Calculated properties

1. a-InZnO (In:Zn = 5:1), O atom (bonded to 4 In; 3.63 Å from the defect) at interstitial H (charge -1; as H on metal; nearest metals In at 2.0 Å, In at 2.0 Å, In at 2.7 Å, In at 3.1 Å and In at 3.2 Å): HSE06 on r2SCAN geometries (remark: such values missed their lab check; a learned potential made the glass; usually not the lowest form at this charge; includes a lasting rearrangement of the glass) ¹⁷O quadrupolar coupling constant C_Q -1.52 MHz
2. amorphous InGaZnO4, O atom (bonded to 3 In at 2.07 to 2.17 Å), defect-free, quenched sample 8: HSE06 on r2SCAN geometries (remark: such values missed their lab check; a learned potential made the glass) ¹⁷O quadrupolar coupling constant C_Q 3.23 MHz
3. amorphous InGaZnO_x (In/Ga/Zn molar ratio 1/2/1), O atom (bonded to 1 In and 2 Ga at 1.80 to 2.09 Å), defect-free, quenched sample 4: r2SCAN with semicore states (remark: such values missed their lab check; a learned potential made the glass) ¹⁷O quadrupolar coupling constant C_Q 6.67 MHz
4. amorphous In-Ga-Zn oxide (In:Ga:Zn = 1:3:6), O atom (bonded to 1 In, 1 Ga and 1 Zn at 1.82 to 2.03 Å), defect-free, quenched sample 4: r2SCAN with semicore states (remark: such values missed their lab check; a learned potential made the glass) ¹⁷O quadrupolar coupling constant C_Q 6.23 MHz
5. amorphous In-Ga-Zn oxide (In:Ga:Zn = 3:1:1), O atom (bonded to 2 In and 1 Ga; to 3 In and 1 Ga without the defect; 3.28 Å from the defect) at interstitial H (charge -1; as a hydroxyl; nearest metals In at 2.7 Å, In at 2.7 Å, In at 2.9 Å, In at 3.0 Å and Ga at 3.0 Å): DFT (r2SCAN) (remark: such values missed their lab check; a learned potential made the glass; metals trap two of the electrons, and in HSE06 such forms are almost never as stable as charge +1) ¹⁷O quadrupolar coupling constant C_Q 5.93 MHz, ηQ 0.25
6. a-InZnO (In:Zn = 1:2), O atom (bonded to 3 In and 1 Zn; to 2 In and 2 Zn without the defect; 2.56 Å from the defect) at interstitial H (charge -1; as a hydroxyl; nearest metals Zn at 2.4 Å, Zn at 2.5 Å, In at 2.6 Å, In at 2.6 Å and In at 2.8 Å): HSE06 on r2SCAN geometries (remark: such values missed their lab check; a learned potential made the glass; it may ionize in a larger cell; metals trap two of the electrons, and in HSE06 such forms are almost never as stable as charge +1; includes a lasting rearrangement of the glass) ¹⁷O quadrupolar coupling constant C_Q 1.75 MHz
7. a-GaZnO (Ga:Zn = 1:5), O atom (bonded to 1 Ga and 2 Zn; 3.10 Å from the defect) at an O vacancy (charge 0; the missing O was bonded to 1 Ga and 2 Zn; nearest metals Ga at 1.6 Å, Zn at 1.7 Å, Zn at 2.4 Å, Zn at 2.8 Å and Zn at 2.8 Å): DFT (r2SCAN) (remark: such values missed their lab check; a learned potential made the glass) ¹⁷O quadrupolar coupling constant C_Q -4.16 MHz, ηQ 0.84
8. amorphous In-Ga-Zn oxide (In:Ga:Zn = 10:1:1), O atom (bonded to 3 In; 3.48 Å from the defect) at an O vacancy holding one H (charge -1; as H on metal; the missing O was bonded to 4 In; nearest metals In at 2.2 Å, In at 2.2 Å, In at 2.2 Å, In at 2.3 Å and In at 3.6 Å): DFT (r2SCAN) (remark: such values missed their lab check; a learned potential made the glass; it may ionize in a larger cell; metals trap two of the electrons, and in HSE06 such forms are almost never as stable as charge +1) ¹⁷O quadrupolar coupling constant C_Q 5.60 MHz, ηQ 0.45